| Crystal | Case | Method | Remark | k∥-conserving fraction of electron reflection | Interband reflection probability of electrons |
|---|---|---|---|---|---|
| Cl/Cu(100) (fcc) with one Cl adatom per cell | 102 Å² surface supercell | DFT-r2SCAN | not checked against measurements | 0.78 | 0.00 |
| Si-terminated C54 TiSi2(010) with one adsorbed F atom per cell | cut with its top layer 0.72 Å above the next (Ti) layer, 163 Å² surface cell, with a the shortest axis and c the longest | DFT-r2SCAN | not checked against measurements; the bare face reconstructs in this cell | 0.67 | 0.39 |